DFT results

formula; space group; functional; formation energy per atom [eV per atom]
AlNaPoTe; Ima2; PBEsol; -0.54
ordered PtAl0.25Ga0.75Ge; P-43m; r2SCAN+SOC; -0.53
Ca3Ga2As4; C2/c; PBEsol+D3; -0.89
Na2BaSnCl6; R3; LDA; -1.93
Ga2Ir2La; I4/mmm; vdW-DF; -0.70
CuRh; Pm-3m; MS-PBEl; 0.16
ordered MgS0.2Se0.8; I4/mmm; r2SCAN; -1.50
Ga4InAuY; P4/mmm; SevenNet-0 (machine-learned potential); -0.40